First-principles data

* CrFeH (Pmma, orthorhombic): PBEsol (remark: without LO-TO splitting) highest phonon wavenumber at q = 0 (without LO–TO splitting) 1378 cm⁻¹
* Ba$_2$PdSe (R$\bar{3}$m, rhombohedral): rMS-RPBEl heat of formation -1.19 eV per atom
* laitakarite (Bi4Se3) (R-3m), -1.2% uniaxial strain along [0001]: rVV10 strain energy 0.419 meV atom⁻¹, axial stress under uniaxial loading (tensile positive) -0.355 GPa
* Pb$_2$SrCaTe$_4$ (P2/m, monoclinic): r²SCAN volume 35.3 Å^3/atom
* Sr$_2$Pd$_3$AgBi$_4$ (P$\bar{4}$m2, tetragonal): HSE06 theoretical energy gap 0.00 eV
* CsNa$_2$AsO$_4$ (I$\bar{4}$2m, tetragonal): optB88-vdW heat of formation -1.83 eV per atom
* Fe$_3$Co$_3$Pd$_2$ (P4mm, tetragonal), at p = 9 GPa: PBEsol volume 11.5 Å^3/atom
* magnesium germanium phosphide (I$\bar{4}$2d, tetragonal): LDA theoretical smallest direct gap 1.382 eV [measured: MgGeP2 (sphalerite, F-43m): band gap = 2.0 eV]